shorted FeCAP made of (001)-oriented Pca21 Hf0.5Zr0.5O2 and (100)-oriented, oxygen-terminated RuO2 electrodes, 8 cation planes thick, ordered alloy, rutile RuO2 strained to fit the film, abrupt single-domain model, polarization counted from cubic fluorite, with 1/2 O removed and 1/2 N added for each outermost cation at its top interface, polarized away from the top interface, at the interface that the polarization points away from; r2SCAN+rVV10 (remark: not checked against measurements; an electrode reconstructed); areal density of contacts between hafnium in the film and oxygen in the electrode: 6.3 per nm²; smallest interatomic separation between film-side Hf and electrode-side O: 2.03 Å; interatomic distance averaged over Hf(film)···O(electrode) contacts: 2.22 Å; areal density of contacts between zirconium in the film and oxygen in the electrode: 5.0 per nm²; smallest interatomic separation between film-side Zr and electrode-side O: 2.04 Å; interatomic distance averaged over Zr(film)···O(electrode) contacts: 2.16 Å